| Compound | Case | Functional | Remark | Result |
|---|---|---|---|---|
| oxygen vacancy near the SiO$_{2}$/Si(110) interface | 0.6 Å into the amorphous SiO2 from interface 2, at a site bonded to 2 Si | HSE06 | one site in one model | net spin moment (charge state 0) 0.00 μB; shortest distance across the vacancy, Si-Si (charge state 0) 2.42 Å |
| O vacancy–NH complex near the amorphous SiO$_{2}$/amorphous InGaZnO$_{4}$ interface (model 2) | 1.2 Å into the amorphous InGaZnO4 from interface 1 | HSE06 | one site in one model | net spin moment (charge state +1) 1 μB; largest Hirshfeld spin of one atom, on N (charge state +1) 0.73 μB |
| O interstitial near the amorphous Al$_{2}$O$_{3}$/amorphous InGaZnO$_{4}$ interface | 3.9 Å into the amorphous InGaZnO4 from interface 1, bonded to 1 Ga + 2 O at charge +2, bonded to 1 Ga + 2 In at charge -2 | HSE06 | one site in one model | net spin moment (charge state 0) 0.00 μB; length of the O atom's shortest bond, to O (charge state 0) 1.456 Å; intrinsic atomic orbital (IAO) charge of the O atom (charge state 0) -0.44 e |
| C_i near the SiO$_{2}$/4H-SiC interface, polar (0001) and (000-1) faces | 2.2 Å into the amorphous SiO2 from interface 2, the C face, (000-1), of 4H-SiC against SiO2, bonded to 2 O + 1 Si at charge +2, bonded to 1 O + 2 Si at charge -2 | HSE06 | one site in one model | net spin moment (charge state +1) 1 μB; length of the C atom's shortest bond, to O (charge state +1) 1.164 Å; intrinsic atomic orbital (IAO) charge of the C atom (charge state +1) -0.01 e; largest Hirshfeld spin of one atom, on O (charge state +1) 0.37 μB |